compound; symmetry; system; functional; remark; result
monoclinic AsBiTe3; P21/m; -; r2SCAN+SOC; doubtful: it includes the strain energy of another functional's geometry; formation energy -0.03 eV per atom
orthorhombic O4PtSn; Cmmm; -; MACE-MPA-0 (machine-learned potential); -; formation energy -1.19 eV per atom
anti-CdI2-type tantalum hemicarbide; -; +1.6% biaxial strain in (11-20), no Poisson relaxation; r²SCAN; -; lowest optical phonon at the zone centre (negative if imaginary) 112.2 cm⁻¹
tetragonal AsZr2; I4/mmm; P = 16 GPa; SevenNet-l3i5 (machine-learned potential); without LO-TO splitting; highest zone-center phonon frequency 296 cm⁻¹
Hf3Rh; Fm-3m; -; HISS; -; lowest optical phonon at the zone centre (negative if imaginary) 92.15 cm⁻¹
orthorhombic Cd2Mn3Ti6Tl; Cmmm; -; r²SCAN; -; volume 15.9 Å³ per atom
hexagonal CdCo3Ge2; P6/mmm; -; r2SCAN+rVV10; doubtful; spin polarisation near the Fermi level -36.49 %
MgAgAs-type AuScSn; -; uniaxially strained by -3% along [001], zero transverse strain; TASK; -; calculated band gap 0.25 eV